Ta2NiAl3 in P63/mmc, (10-10) surface, 4.4 Å film | EAM (force field) | surface energy σ: 1.33 J/m^2
tetragonal Hg2SiTe4(101) surface in I-42m, 5.6 Å thin film | PET-MAD-S 1.6 (machine-learned potential) | surface energy σ: 0.12 J/m^2
monoclinic C4TaW2Zr(100) surface in P2_1/m, 11.9 Å thin film | r2SCAN+SOC (remark: doubtful: it includes the strain energy of another functional's geometry) | surface energy σ: 3.16 J/m^2
monoclinic HfO2(100) surface, 15.1 Å thin film | DFT (PBEsol) | surface energy σ: 1.79 J/m^2
Ag2SnS2Se in Cmc21, (100) surface, 6.1 Å film | DFT (PBEsol) | surface energy σ: 0.20 J/m^2
orthorhombic Cd2MgSTe2(010) surface in Imm2, 6.6 Å thin film | TM (remark: doubtful: it includes the strain energy of another functional's geometry) | surface energy σ: 0.35 J/m^2
triclinic O3RuV(010) surface in P-1, 12.7 Å thin film | DFT (PBEsol) (remark: doubtful) | surface energy σ: 1.39 J/m^2
Rh5Si3 in Pbam, (010) surface, 5.1 Å film | r2SCAN meta-GGA | surface energy σ: 2.02 J/m^2
monoclinic O2Zr(010) surface in C2/m, 16.3 Å thin film | r2SCAN+D3(BJ)-ATM | surface energy σ: 1.58 J/m^2 [experiment: O2Zr (amorphous): mean surface energy 0.5 J/m² (surface in air, drop solution calorimetry)]
V6Ga2C in I4/mmm, (101) surface, 4.4 Å film | SG4 (remark: doubtful: it includes the strain energy of another functional's geometry) | surface energy σ: 2.46 J/m^2
HT-GePtTi(010) surface, 5.8 Å thin film | DFT (PBEsol) | surface energy σ: 2.18 J/m^2
BaAuO2 in R-3m, (11-20) surface, 8.4 Å film | r2SCAN meta-GGA | surface energy σ: 0.42 J/m^2
orthorhombic Co4NiPd(010) surface in Amm2, 6.4 Å thin film | HSE06 hybrid DFT (remark: doubtful: it includes the strain energy of another functional's geometry) | surface energy σ: 1.26 J/m^2
rhombohedral Co5NiRh(11-20) surface in R3m, 5.0 Å thin film | r2SCAN meta-GGA | surface energy σ: 2.42 J/m^2
Ir2ZnGa in P4/mmm, (110) surface, 12.7 Å film | WC (remark: doubtful: it includes the strain energy of another functional's geometry) | surface energy σ: 2.04 J/m^2
tetragonal CoPt(001) surface in P4/nmm, 14.4 Å thin film | MEAM (force field) | surface energy σ: 2.23 J/m^2